DFT results

Formula  Symmetry  Theory  Remark  E_form [eV per atom]
Ga2IrPtBa  I-4m2  GGA-PBEsol  -  -0.6
Pd4Se  P-42_1c  r²SCAN  doubtful: it includes the strain energy of another functional's geometry  -0.2